* (110)-oriented Au8Ag3Ga2 surface (Cmmm, orthorhombic), film thickness 13.9 Å: DFT-HSE06 (remark: doubtful: it includes the strain energy of another functional's geometry) surface energy 0.68 J/m²
* (100)-oriented CuAl2AsSe2 surface (I-4m2, tetragonal), film thickness 3.9 Å: PBEsol+D3(BJ) (remark: doubtful: it includes the strain energy of another functional's geometry) surface energy 0.83 J/m²
* Mg8Rh2Au (C2/m), (001) surface, 18.5 Å film: DFT-r2SCAN surface energy 1.46 J/m²
* (0001)-oriented LaYO3 surface (R-3, rhombohedral), film thickness 10.2 Å: DFT-HSE06 surface energy 0.97 J/m²
* (0001)-oriented D024 TiPt3 surface (P63/mmc, hexagonal), film thickness 15.7 Å: HSEsol (remark: doubtful: it includes the strain energy of another functional's geometry) surface energy 2.30 J/m²
* La3PdZn (C2/m), (110) surface, 10.4 Å film: SevenNet-l3i5 (machine-learned potential) surface energy 0.44 J/m²
* (010)-oriented CuPtSb surface (Cmce, orthorhombic), film thickness 12.0 Å: HSE12s (remark: doubtful: it includes the strain energy of another functional's geometry) surface energy 0.99 J/m²
* In3Al2Sb5 (I-4m2), (100) surface, 6.8 Å film: DFT (LDA) (remark: doubtful: it includes the strain energy of another functional's geometry) surface energy 0.61 J/m²
* (100)-oriented Ti5In2Sn surface (I4/mmm, tetragonal), film thickness 4.1 Å: DFT-r2SCAN surface energy 1.51 J/m²
* (100)-oriented YZnRhGe2 surface (I-4m2, tetragonal), film thickness 4.0 Å: DFT-HSE06 (remark: doubtful: it includes the strain energy of another functional's geometry) surface energy 1.30 J/m²
* (100)-oriented BaRuP surface (P4/nmm, tetragonal), film thickness 8.1 Å: vdW-DF2 surface energy 0.77 J/m²
* (110)-oriented Sr2Mn2SnO8 surface (C2/m, monoclinic), film thickness 5.2 Å: DFT-r2SCAN surface energy 0.90 J/m²
* (010)-oriented ZnBi2O4 surface (C2/m, monoclinic), film thickness 3.4 Å: r²SCAN+rVV10 surface energy 0.63 J/m²
* (100)-oriented ordered GaP0.2Sb0.8 surface (Imm2, orthorhombic), film thickness 4.2 Å: PET-MAD-S 1.6 (machine-learned potential) surface energy 0.48 J/m²
* (100)-oriented Y2RhSn surface (P21/m, monoclinic), film thickness 11.6 Å: DFT (LDA) (remark: doubtful: it includes the strain energy of another functional's geometry) surface energy 1.13 J/m²
* (100)-oriented Hf2PdGe2 surface (P4/mbm, tetragonal), film thickness 13.1 Å: r²SCAN+SOC surface energy 1.88 J/m²